Calculated properties

At the ωB97M-V/SMD//B3LYP-D4 level, hydrolytic cleavage of the silicon–germanium bond of the SiGe model compound SiH(GeH3)2-GeH3 facilitated by aqueous H3PO4 (3 additional explicit water molecules, 1 M etchant, direct pathway without adduct formation) (remark: this method missed its lab check; the change with temperature is unreliable; ωB97M-V's barriers for Ge and SiGe are far above those from measured etch rates) shows a Gibbs energy barrier at 80 °C (largest rise from the reactants or any minimum reached first) of 143.4 kJ/mol, a log10 of the Eyring rate per bond in s⁻¹ (80 °C, 1 mol/L of etchant) of -8.3, a Gibbs energy barrier at 160 °C (largest rise from the reactants or any minimum reached first) of 159.1 kJ/mol and a log10 of the Eyring rate per bond in s⁻¹ (160 °C, 1 mol/L of etchant) of -6.2.

According to ωB97M-V/SMD//B3LYP-D4, the aqueous cleavage of the Si-Si bond of SiF3-SiH2CH3 (a cluster model of carbon-doped silicon) by HF (3 additional explicit water molecules, 1 M etchant, associative mechanism) (remark: this method missed its lab check; the change with temperature is unreliable) has a Gibbs energy barrier at 80 °C (largest rise from the reactants or any minimum reached first) of 137.4 kJ/mol and a log10 of the Eyring rate per bond in s⁻¹ (80 °C, 1 mol/L of etchant) of -7.5.

At the ωB97M-V/SMD//B3LYP-D4 level, nucleophilic cleavage of the Si–O bond in Si(OH)3-OH by aqueous F⁻ (no extra explicit waters, [etchant] = 1 mol/L, by an associative mechanism) (remark: this method missed its lab check; the change with temperature is unreliable; with so few waters the barrier may be far off) shows a Gibbs energy barrier at 80 °C (largest rise from the reactants or any minimum reached first) of 61.7 kJ/mol and a log10 of the Eyring rate per bond in s⁻¹ (80 °C, 1 mol/L of etchant) of 3.7.

According to ωB97M-V/SMD//B3LYP-D4, HO2⁻-mediated oxidation of the Si-Si bond of Si(OH)3-Si(SiH3)(GeH3)2 (cluster model for SiGe) in water (with 3 extra water molecules treated explicitly, 1 mol L⁻¹ etchant, oxidation via a multistep mechanism) (remark: this method missed its lab check; the change with temperature is unreliable) has a Gibbs energy barrier at 80 °C (largest rise from the reactants or any minimum reached first) of 35.2 kJ/mol and a log10 of the Eyring rate per bond in s⁻¹ (80 °C, 1 mol/L of etchant) of 7.7.

At the ωB97M-V/SMD//B3LYP-D4 level, OH⁻ attack on an In(OH)2(H2O)-PH2 cluster representing InP with In–P bond rupture in aqueous medium (reactants plus 3 explicit H2O, etchant conc. 1 M, hydrolysis route) (remark: this method missed its lab check; the change with temperature is unreliable; the metal has fewer neighbors than in many solids, so may react far more easily than its film; the metal may hold too few waters; ωB97M-V's barriers on metals are below measured ones) shows a Gibbs energy barrier at 80 °C (largest rise from the reactants or any minimum reached first) of 103.8 kJ/mol and a log10 of the Eyring rate per bond in s⁻¹ (80 °C, 1 mol/L of etchant) of -2.5.

At the ωB97M-V/SMD//B3LYP-D4 level, HF2⁻-induced Si-H bond rupture in the Si(CH3)3-H cluster of hydrogen-rich SiC or SiCO in water (3 additional explicit water molecules, 1 M etchant, direct pathway without adduct formation) (remark: this method missed its lab check; the change with temperature is unreliable) shows a Gibbs energy barrier at 80 °C (largest rise from the reactants or any minimum reached first) of 104.4 kJ/mol and a log10 of the Eyring rate per bond in s⁻¹ (80 °C, 1 mol/L of etchant) of -2.6.

According to ωB97M-V/SMD//B3LYP-D4, breaking of the Si-O bond in Si(C(CH3)3)(OH)2-OSiH3 by HF and H3O⁺ in water (a low-k film or silane monolayer modelled as a cluster) (associative mechanism, 3 additional explicit waters, preformed etchant complex at 1 mol/L) (remark: this method missed its lab check; the change with temperature is unreliable) has a Gibbs energy barrier at 80 °C (largest rise from the reactants or any minimum reached first) of 87.1 kJ/mol and a log10 of the Eyring rate per bond in s⁻¹ (80 °C, 1 mol/L of preassociated etchant) of 0.0.

At the ωB97M-V/SMD//B3LYP-D4 level, the scission of the Si-N bond of Si(OH)3-NH2 (a Si3N4 model cluster) by HF2⁻ in aqueous solution (2 additional explicit water molecules, 1 M etchant, associative mechanism) (remark: this method missed its lab check; the change with temperature is unreliable; ωB97M-V's Si-N barriers are far below those from measured etch rates) shows a Gibbs energy barrier at 80 °C (largest rise from the reactants or any minimum reached first) of 49.8 kJ/mol and a log10 of the Eyring rate per bond in s⁻¹ (80 °C, 1 mol/L of etchant) of 5.5.

According to ωB97M-V/SMD//B3LYP-D4, Ge–Si oxidation by ClO⁻(aq) in SiGe modeled as the GeH3-SiH3 cluster (3 additional explicit water molecules, 1 M etchant, single-step oxidation) (remark: this method missed its lab check; the change with temperature is unreliable; only the oxidant's O transfer was searched, and its Cl transfer may be much faster; ωB97M-V's barriers for Ge and SiGe are far above those from measured etch rates) has a Gibbs energy barrier at 80 °C (largest rise from the reactants or any minimum reached first) of 71.8 kJ/mol and a log10 of the Eyring rate per bond in s⁻¹ (80 °C, 1 mol/L of etchant) of 2.2.

At the ωB97M-V/SMD//B3LYP-D4 level, the Si–O bond-breaking reaction of H3PO4 with the hafnium silicate cluster SiF3-OHf(OH)3 in water (3 additional explicit water molecules, 1 M etchant, associative mechanism) (remark: this method missed its lab check; the change with temperature is unreliable; the metal has fewer neighbors than in many solids, so may react far more easily than its film; the metal may hold too few waters; forms with a further bridge, which can be much lower, were left out) shows a Gibbs energy barrier at 80 °C (largest rise from the reactants or any minimum reached first) of 54.0 kJ/mol, a log10 of the Eyring rate per bond in s⁻¹ (80 °C, 1 mol/L of etchant) of 4.9, a Gibbs energy barrier at 160 °C (largest rise from the reactants or any minimum reached first) of 53.4 kJ/mol and a log10 of the Eyring rate per bond in s⁻¹ (160 °C, 1 mol/L of etchant) of 6.5.

According to ωB97M-V/SMD//B3LYP-D4, the aqueous cleavage of the Si-B bond of SiH2(OH)-BH3⁻ (a cluster model of boron-doped silicon) by water (helped by NH3) (3 further explicit waters, etchant at 1 mol/L, direct path with no adduct) (remark: this method missed its lab check; the change with temperature is unreliable) has a Gibbs energy barrier at 80 °C (largest rise from the reactants or any minimum reached first) of 159.2 kJ/mol and a log10 of the Eyring rate per bond in s⁻¹ (80 °C, 1 mol/L of etchant) of -10.7.

According to ωB97M-V/SMD//B3LYP-D4, the Si(NH2)2F-NHSiH3 + HCl reaction in water (Si–N bond breaking, silicon nitride cluster model) (associative mechanism, 3 additional explicit waters, preformed etchant complex at 1 mol/L) (remark: this method missed its lab check; the change with temperature is unreliable; probably overstates the barrier, as another protonated group would leave first; another of the molecules may react from a side branch more easily; ωB97M-V's Si-N barriers are far below those from measured etch rates) has a Gibbs energy barrier at 80 °C (largest rise from the reactants or any minimum reached first) of 74.0 kJ/mol and a log10 of the Eyring rate per bond in s⁻¹ (80 °C, 1 mol/L of preassociated etchant) of 1.9.